crystal & space group & theory & spread of the Wannier function that it's tuned on [Å²] \\
\hline
Zn2CuLuTe4 & R3m & an optimally tuned hybrid (PBE-based) & 3.21 \\